orthorhombic Ta2FeCoNi4 (Cmmm, #65) / DFT-r2SCAN / mean nearest-neighbour (NN) distance of iron for a coordination number of 12: 2.587 Å